At the PBEsol on HSE06 geometries level, a Si-for-Zr substitution paired with a N-for-O substitution (SiZr–NO) in baddeleyite (zirconium(IV) oxide) (charge 0, spin 1/2, on the O site with 4 Zr at a mean 2.21 Å, about C1 symmetry, nucleus: Zr with 6 O at 2.00 to 2.27 Å and 1 N at 2.86 Å, 2.86 Å from the atom with the most spin) (remark: this charge is never the stable one) shows a ⁹¹Zr quadrupole coupling constant C_Q of -51.3 MHz and a net spin within the atom's Voronoi cell of 0.004 electrons. At the r²SCAN on HSE06 geometries level, a H interstitial defect paired with a Ta-for-Hf substitution (H(i)–Ta(Hf)) in HfZrO4 (hafnium zirconate) (#7) (polar orthorhombic phase, Hf and Zr in alternate (001) planes, charge -1, spin 1/2, about C1 symmetry, nucleus: Zr with 7 O at 2.03 to 2.27 Å, 3.42 Å from the atom with the most spin) (remark: not checked against measurements) shows a ⁹¹Zr quadrupole coupling constant C_Q of 26.3 MHz.